Computed values

1. initially clean (010) facet of α-phase MoO$_{3}$ with HCl adsorbed to a surface density of 5.4 × 10¹⁴ molecules/cm², 1.29 nm² cell: r2SCAN+rVV10 (remark: a rebuilt layer, which a real surface needn't reach; from a provisional projection; the slab may be too thin) mean Cl-Mo ICOHP (added Cl bonded to 1 Mo) -4.81 eV, mean Cl-Mo bond order ICOBI (added Cl bonded to 1 Mo) 0.88